delta-AuSn / GGA-PBE (remark: doubtful: it includes the strain energy of another functional's geometry) / formation energy from the elements: -0.14 eV per atom [measured: formation enthalpy = -30.5 kJ/mol (hexagonal, 298 K)]
VMoN₂ in #194, W_V, site fraction 1/8 / GGA-PBE / electronic density of states near the Fermi level (within about 0.4 eV): 0.322 states/eV per atom
1T-TiSe₂, 2D slab, 1-layer / r2SCAN+rVV10 / electronic density of states near the Fermi level (within about 0.2 eV): 0.250 states/eV per atom
Pt₄Se₅S₃, 2D slab / optB88-vdW (remark: doubtful) / IP: 6.02 eV
Hf₄SnGeSi₂O₁₆ in #115 / HSE06@PBE / calculated band gap: 5.34 eV
FeCoNi (010) surface in #44, 8.7 Å thick film / PW91 / electronic density of states near the Fermi level (within about 0.2 eV): 1.097 states/eV per atom / spin polarization near EF: -68.61 % / maximum local spin moment: 2.901 μ_B
cubic BN (110) surface, 5.1 Å thick film / GGA-PBEsol / calculated band gap: 2.46 eV [measured: bulk BN (zincblende, F-43m): band gap = 6.4 eV (300 K, indirect)]
rock salt ScN (001) surface, 4.5 Å thick film / GGA-PBEsol / calculated smallest valence-to-conduction band gap at the same k-point: 0.428 eV [measured: bulk ScN (rock-salt, Fm-3m): smallest direct gap = 2.1 eV]
K₂MoCl₆ (111) surface in #225, 22.5 Å thick film / GGA-PBEsol / ⟨dNN⟩: 2.589 Å / film thickness (nucleus to nucleus): 19.61 Å / shortest interatomic distance: 2.357 Å
WSTe, 2D slab / PET-OMAD-S (machine-learned potential) / average in-plane Young's modulus Y2D: 116.9 N/m
TiW₂ in #65 / rev-vdW-DF2 / electronic density of states near the Fermi level (within about 0.2 eV): 0.974 states/eV per atom
InGaSeTe in #160 / PET-OMAD-S+D3(BJ) (machine-learned potential) / GH: 20.10 GPa / VRH-averaged elastic modulus E: 50.51 GPa / elastic constant C11: 74.13 GPa / elastic constant C12: 24.35 GPa / elastic constant C13: 16.72 GPa / elastic constant C33: 53.34 GPa
α-cristobalite SiO₂ (100) surface, 10.1 Å thick film / GGA-PBEsol / E_vac − E_CBM: 4.78 eV [measured: SiO2 (amorphous): electron affinity = 0.9 eV (298 K)]
Ba2CaPbO in P4/mmm / PW91 (remark: doubtful: it includes the strain energy of another functional's geometry) / formation energy from the elements: -1.40 eV per atom
ScAlN₂ in #164, Ti_Sc (site 1 of 2), site fraction 1/12 / r²SCAN / substitution energy: 0.22 eV
hexagonal GaP, neutral V_P, biaxially strained by -1.5% in the (0001) plane, supercell of 36 atoms, phosphorus-rich / r2SCAN+D3(BJ) (remark: doubtful: it includes the strain energy of another functional's geometry) / energy of formation: 3.99 eV
Nb₂O₃Se in #156 / PBE+D3(BJ) / cell length a: 3.065 Å / c: 10.46 Å / crystal density: 6.099 g/cc / ⟨dNN⟩: 2.172 Å / average distance between Nb and its 3 nearest neighbours: 2.084 Å
In2Al2As2SbP in Pm / DFT-LDA / mean atomic volume: 25.4 Å^3/atom
Sn2Ge2Se2TeS in Pm / r2SCAN+rVV10 / incompressibility: 29 GPa
HfAl₂Ru₃ in #164 / GGA-PBEsol / Drude plasma energy ħω_p along the c axis: 4.225 eV / bulk resistivity × MFP, directional mean: 11.30 10⁻¹⁶ Ω m² / ab-plane ρ × λ: 11.06 10⁻¹⁶ Ω m² / ρλ product along [001]: 11.83 10⁻¹⁶ Ω m² / mixing enthalpy with respect to Pm-3m HfRu and Pm-3m AlRu: -19.08 meV/atom / VRH Poisson's ratio: 0.296
NaBiF₄ in #166, Cd_Bi, site fraction 1/4 / DFT-LDA (remark: doubtful: the moment doesn't fit the electron count, so bands are partly filled on this k-mesh) / total magnetization of the cell: 0.855 μ_B / maximum local spin moment: 0.061 μ_B
ZnPbNP (11-20) surface in #156, 7.5 Å thick film / PBE+D3(BJ) / electronic density of states near the Fermi level (within about 0.2 eV): 0.169 states/eV per atom
ScInN2 in R-3m, (11-20) surface, 4.9 Å film / DFT-LDA (remark: doubtful: it includes the strain energy of another functional's geometry) / γ_surf: 2.61 J/m²
C49 TiSi₂ (001) surface in #63, 7.2 Å thick film / GGA-PBE / γ_surf: 1.61 J/m²